First-principles data

cubic Ti$_{3}$GaC in #221 by r²SCAN -> density of states within about 0.4 eV of the Fermi energy 0.629 states/eV per atom